- slab model of the tetragonal HfO2 (101) surface (P42/nmc, free-standing, 5 cation layers), hkl in the 3.6 × 3.6 × 5.2 Å cell setting, 4 HF/45 Å² adsorbed on each face: r2SCAN+rVV10 (remark: not checked against measurements; it may have no barrier to the lower form; sensitive to the arrangement of H; only metastable) cation layer 1 effective coordination number (layers numbered from the higher-vacuum-level side) 6.3, cation layer 2 effective coordination number (layers numbered from the higher-vacuum-level side) 6.3, cation layer 3 effective coordination number (layers numbered from the higher-vacuum-level side) 6.6, cation layer 4 effective coordination number (layers numbered from the higher-vacuum-level side) 6.3, cation layer 5 effective coordination number (layers numbered from the higher-vacuum-level side) 6.3
- free-standing (001) slab of polar orthorhombic (Pca21) ZrO2 with 6 cation layers, polarization along c, 1 F⁻ adsorbed on the positive surface and 1 O replaced by F on the negative surface per 27 Å² cell: r2SCAN+rVV10 (remark: not checked against measurements) effective coordination number in cation layer 1, counted from the positively polarized surface 5.4, effective coordination number in cation layer 2, counted from the positively polarized surface 6.9, effective coordination number in cation layer 3, counted from the positively polarized surface 6.8, effective coordination number in cation layer 4, counted from the positively polarized surface 6.8, effective coordination number in cation layer 5, counted from the positively polarized surface 6.6, effective coordination number in cation layer 6, counted from the positively polarized surface 5.7
- a free-standing (101) film of 5 cation layers cut from tetragonal (P42/nmc) Hf0.5Zr0.5O2, indexed on a 3.6 × 3.6 × 5.2 Å cell, Hf and Zr in alternate planes, with 1 × (3 O replaced by 2 N) on each face per 45 Å² cell: r2SCAN+rVV10 (remark: not checked against measurements; it may have no barrier to the lower form; only metastable) cation layer 1 effective coordination number (layers numbered from the higher-vacuum-level side) 5.6, cation layer 2 effective coordination number (layers numbered from the higher-vacuum-level side) 6.5, cation layer 3 effective coordination number (layers numbered from the higher-vacuum-level side) 6.5, cation layer 4 effective coordination number (layers numbered from the higher-vacuum-level side) 6.9, cation layer 5 effective coordination number (layers numbered from the higher-vacuum-level side) 5.5